First-principles data

SiOCH model surface of methylated a-SiO2 (2.8 Si-CH3/nm², 1.4 OH/nm²), reaction BuNH2 → C4H10N* + H* (by N-H scission, opening one of the surface's Si-O bonds; BuNH2 = butylamine), surface cell area 1.45 nm², p = 10 Pa
functional: transition-state theory on HSE06-D3(BJ)//r2SCAN+rVV10
remark: r2SCAN+rVV10 missed its lab check on sticking probabilities; a lower path may exist; one patch of a glass that a learned potential made; the product can fall back, so it assumes a further step that takes 1 s; the slab may have a lower form; with estimated vibrations
log10 of the net turnover frequency in s⁻¹ at 150 °C, neglecting competing reactions: -8.6
log10 of the net turnover frequency in s⁻¹ at 250 °C, neglecting competing reactions: -9.3
log10 of the net turnover frequency in s⁻¹ at 350 °C, neglecting competing reactions: -10.1
log10 of the net turnover frequency in s⁻¹ at 450 °C, neglecting competing reactions: -10.7

clean W(110), reaction Ru(tmm)(CO)3 → C7H5O3Ru* + H* (by C-H scission; Ru(tmm)(CO)3 = tricarbonyl(trimethylenemethane)ruthenium) at a full inhibitor layer of 3-hexyne (bound by hexyne → C6H9* + ½ H2; 3.4 per nm²), surface cell area 1.48 nm², p = 10 Pa
functional: transition-state theory on rev-vdW-DF2//r2SCAN+rVV10
remark: not checked against measurements; assumes that the H is carried off; the top may be a constrained point on the way into the layer; with estimated vibrations
log10 of the net turnover frequency in s⁻¹ at 150 °C, neglecting competing reactions: -34.3
log10 of the net turnover frequency in s⁻¹ at 250 °C, neglecting competing reactions: -28.4
log10 of the net turnover frequency in s⁻¹ at 350 °C, neglecting competing reactions: -24.3

clean Cu(111), reaction Hf(NMe2)4 → C8H23HfN4* + H* (by C-H scission; Hf(NMe2)4 = tetrakis(dimethylamido)hafnium) at a full inhibitor layer of butylphosphonic acid (bound by BuPO3H2 → PC4H10O3* + ½ H2; 5.4 per nm²), surface cell area 1.48 nm², p = 10 Pa
functional: transition-state theory on r2SCAN+rVV10
remark: not checked against measurements; a surface atom is drawn up, over an unknown barrier; from a constrained structure, not a true saddle; the final products' energy is unknown; with estimated vibrations
log10 of the net turnover frequency in s⁻¹ at 150 °C, neglecting competing reactions: -46.5
log10 of the net turnover frequency in s⁻¹ at 250 °C, neglecting competing reactions: -38.7
log10 of the net turnover frequency in s⁻¹ at 350 °C, neglecting competing reactions: -33.3

amorphous Al2O3 surface with an OH density of 7.2 nm⁻², reaction O-H* + Mo(NtBu)2(NMe2)2 → O-Mo(NtBu)2(NMe2)* + HNMe2 (Mo(NtBu)2(NMe2)2 = bis(tert-butylimido)bis(dimethylamido)molybdenum) at a full inhibitor layer of butylphosphonic acid (bound by BuPO3H2 + OH* → PC4H10O3* + H2O; 5.4 per nm²), surface cell area 1.11 nm², p = 10 Pa
functional: transition-state theory on ωB97M-V//r2SCAN+rVV10
remark: not checked against measurements; crowded by its periodic images; from a constrained structure, not a true saddle; one patch of a glass that a learned potential made; the final products' energy is unknown; the reference layer relaxed to a lower form; the slab has a lower form; with estimated vibrations
log10 of the net turnover frequency in s⁻¹ at 150 °C, neglecting competing reactions: -205.6
log10 of the net turnover frequency in s⁻¹ at 250 °C, neglecting competing reactions: -167.4
log10 of the net turnover frequency in s⁻¹ at 350 °C, neglecting competing reactions: -141.4

clean Mo(110), reaction [C4H9S]* + MoOCl4 → Cl* + [C4H9S]MoOCl3* at a full inhibitor layer of butanethiol (bound by BuSH → C4H9S* + ½ H2; 5.9 per nm²), surface cell area 1.54 nm², p = 10 Pa
functional: transition-state theory on optB88-vdW//r2SCAN+rVV10
remark: not checked against measurements; each molecule is taken to wait as the bound ion; from a constrained structure, not a true saddle; the adsorbed precursor is ionized, so this holds only at about one per cell; the top may be a constrained point on the way into the layer; with estimated vibrations
log10 of the net turnover frequency in s⁻¹ at 250 °C, neglecting competing reactions: -9.6
log10 of the net turnover frequency in s⁻¹ at 400 °C, neglecting competing reactions: -5.0
log10 of the net turnover frequency in s⁻¹ at 550 °C, neglecting competing reactions: -4.7

clean Ru(0001), reaction RuO4 → RuO3* + O* at a full inhibitor layer of 1,2,4-triazole (bound by triazole → C2H3N3*; 3.8 per nm²), less one molecule per cell,, surface cell area 1.57 nm², p = 10 Pa
functional: transition-state theory on r2SCAN+rVV10
remark: not checked against measurements; from a constrained structure, not a true saddle; with estimated vibrations
log10 of the net turnover frequency in s⁻¹ at 150 °C, neglecting competing reactions: 4.3
log10 of the net turnover frequency in s⁻¹ at 250 °C, neglecting competing reactions: 4.3
log10 of the net turnover frequency in s⁻¹ at 350 °C, neglecting competing reactions: 4.2

amorphous Si3N4 with 4.3×10¹⁴ cm⁻² NH2 and 4.3×10¹⁴ cm⁻² NH, reaction N-H* + Si(nBu)(OH)3 → N-Si(nBu)(OH)2* + H2O (Si(nBu)(OH)3 = butyltrihydroxysilane), surface cell area 1.16 nm², p = 10 Pa
functional: transition-state theory on rev-vdW-DF2//r2SCAN+rVV10
remark: this method missed its lab check on sticking probabilities; its edge-sharing tetrahedra may be unusually reactive; one patch of a glass that a learned potential made; the slab has a lower form; with estimated vibrations
log10 of the net turnover frequency in s⁻¹ at 150 °C, neglecting competing reactions: -6.8
log10 of the net turnover frequency in s⁻¹ at 250 °C, neglecting competing reactions: -6.2
log10 of the net turnover frequency in s⁻¹ at 350 °C, neglecting competing reactions: -5.8
log10 of the net turnover frequency in s⁻¹ at 450 °C, neglecting competing reactions: -5.6

amorphous HfO2 surface with an OH density of 6.7 nm⁻², reaction [C2H5O]* + HfCp(NMe2)3 → NMe2* + [C2H5O]Hf(C5H5)(NMe2)2 (HfCp(NMe2)3 = (cyclopentadienyl)tris(dimethylamido)hafnium) at a full inhibitor layer of ethanol (bound by EtOH + OH* → C2H5O* + H2O; 5.9 per nm²), less one molecule per cell,, surface cell area 1.19 nm², p = 10 Pa
functional: transition-state theory on rev-vdW-DF2//r2SCAN+rVV10
remark: not checked against measurements; a higher saddle may lie on the way; from a constrained structure, not a true saddle; in the adsorbed product the ligand only bridges to the surface; one patch of a glass that a learned potential made; other bonds change too; the constraint may raise the top; the separated products may be too high; with estimated vibrations
log10 of the net turnover frequency in s⁻¹ at 150 °C, neglecting competing reactions: -36.5
log10 of the net turnover frequency in s⁻¹ at 250 °C, neglecting competing reactions: -30.9
log10 of the net turnover frequency in s⁻¹ at 350 °C, neglecting competing reactions: -27.1